* SiO2 (amorphous, OH coverage 4.1 nm⁻²), reaction O-SiH2Me* + H2O → O-SiHMe(OH)* + H2 (co-reactant's ligand exchange; following O-H* + SiH3Me → O-SiH2Me* + H2; the grafted Si is bonded to one O of the surface), calculated in a cell of 1.45 square nanometers: HSE06-D3(BJ)//r²SCAN+rVV10 with a ωB97M-V cluster correction (remark: r2SCAN+rVV10 missed its lab check on barriers; one patch of a glass that a learned potential made) activation barrier (from the adsorbed state) 1.45 eV, transition-state energy (relative to the separated reactants) 0.83 eV, reverse barrier (from the adsorbed products) 2.08 eV